[rev-vdW-DF2] dissociation of adsorbed Ni(CO)4 into adsorbed Ni(CO)3 and CO on mixed Ni/Si-terminated NiSi(111) precovered with 7.8 nickel atoms per nm², surface cell area 1.16 nm² (remark: the saddle is mainly another motion than the bond's breaking): breaking Ni-C bond distance at the TS = 2.01 angstrom, rigid-slab imaginary frequency at the first-order saddle point, given as a positive number = 28 cm^-1, net atomic Bader charges summed over the adsorbate in the transition state = -0.65 e, change in forward activation energy on including zero-point energy = -0.01 eV